Pb2Ta2O7 (Cmc21)
functional: r²SCAN+rVV10
volume: 13.9 Å³ per atom